DFT results

| Crystal | Space group | Functional | Remark | Result |
|---|---|---|---|---|
| InCuAg2 | P4/mmm, #123 | PET-OMat-S (machine-learned potential) | - | shear modulus (Hill average) 22.59 GPa; Young's modulus (Hill average) 62.49 GPa; elastic constant C11 104.9 GPa; elastic constant C12 91.76 GPa; elastic constant C13 74.40 GPa; elastic constant C33 110.5 GPa |
| NaBTiO4 | I-4, #82 | PET-OMat-S (machine-learned potential) | - | shear modulus (Hill average) 34.46 GPa; Young's modulus (Hill average) 87.04 GPa; elastic constant C11 112.3 GPa; elastic constant C12 27.87 GPa; elastic constant C13 40.69 GPa; elastic constant C33 108.4 GPa |
| CoMo3 | Cmmm, #65 | EAM (force field) | doubtful: it relaxed to a cell whose proportions differ from the given one's by over 8% | shear modulus (Hill average) 84.08 GPa; Young's modulus (Hill average) 221.6 GPa; Poisson's ratio (Hill average) 0.318; longitudinal speed of sound in a polycrystal 5.695 km/s; transverse speed of sound in a polycrystal 2.944 km/s; elastic Debye temperature 399.3 K |
| Al7P2As5 | R3m, #160 | PET-OMAD-S (machine-learned potential) | - | shear modulus (Hill average) 37.60 GPa; Young's modulus (Hill average) 95.99 GPa; elastic constant C11 129.8 GPa; elastic constant C12 46.62 GPa; elastic constant C13 38.21 GPa; elastic constant C33 138.3 GPa |
| IrRh2V | Ama2, #40 | PET-OMat-S (machine-learned potential) | - | shear modulus (Hill average) 135.9 GPa; Young's modulus (Hill average) 348.6 GPa; Poisson's ratio (Hill average) 0.282; longitudinal speed of sound in a polycrystal 5.761 km/s; transverse speed of sound in a polycrystal 3.174 km/s; elastic Debye temperature 438.9 K |
| ZrY2C3 | I4/mmm, #139 | MACE-MPA-0 (machine-learned potential) | - | shear modulus (Hill average) 77.01 GPa; Young's modulus (Hill average) 194.1 GPa; elastic constant C11 233.8 GPa; elastic constant C12 79.25 GPa; elastic constant C13 86.65 GPa; elastic constant C33 240.7 GPa |
| Al2RuHf | F-43m, #216 | PET-MAD-S 1.6 (machine-learned potential) | - | shear modulus (Hill average) 25.24 GPa; Young's modulus (Hill average) 71.91 GPa; elastic constant C11 160.9 GPa; elastic constant C12 158.2 GPa; elastic constant C44 77.68 GPa; Poisson's ratio (Hill average) 0.425 |
| Ti2Mo2Cu | I4/mmm | PET-OMat-S (machine-learned potential) | - | shear modulus (Hill average) 64.85 GPa; Young's modulus (Hill average) 171.4 GPa; elastic constant C11 261.8 GPa; elastic constant C12 127.4 GPa; elastic constant C13 119.6 GPa; elastic constant C33 199.7 GPa |
| Ru2VTa | P4/mmm, #123 | MACE-MPA-0 (machine-learned potential) | - | shear modulus (Hill average) 73.58 GPa; Young's modulus (Hill average) 198.9 GPa; elastic constant C11 331.7 GPa; elastic constant C12 167.7 GPa; elastic constant C13 184.2 GPa; elastic constant C33 279.6 GPa |
| AuAgCu10 | C2/m, #12 | EAM (force field) | - | shear modulus (Hill average) 20.66 GPa; Young's modulus (Hill average) 58.21 GPa; highest zone-centre vibration of the computed cell 244.9 cm⁻¹; energy of mixing from Cu5Au and Cu5Ag in the Cmmm structure -1.746 meV/atom; Poisson's ratio (Hill average) 0.409; longitudinal speed of sound in a polycrystal 3.642 km/s |
| Lu3SeS2 | P-3m1, #164 | PET-OMAD-S (machine-learned potential) | - | shear modulus (Hill average) 28.24 GPa; Young's modulus (Hill average) 76.15 GPa; elastic constant C11 120.2 GPa; elastic constant C12 54.83 GPa; elastic constant C13 75.16 GPa; elastic constant C33 102.1 GPa |
| Pd2P4S11O | P2, #3 | MACE-MPA-0 (machine-learned potential) | - | shear modulus (Hill average) 10.97 GPa; Young's modulus (Hill average) 28.45 GPa; highest zone-centre vibration of the computed cell 646.7 cm⁻¹; Poisson's ratio (Hill average) 0.297; longitudinal speed of sound in a polycrystal 3.591 km/s; transverse speed of sound in a polycrystal 1.929 km/s |